crystal; case; theory; net spin magnetic moment per cell [μB]; maximum local spin moment [μB]
HP2-silicon disulfide; rhenium incorporated on the silicon sublattice (Re_Si) (site 3 of 3), 1-in-12 replacement; r2SCAN; 1; 0.531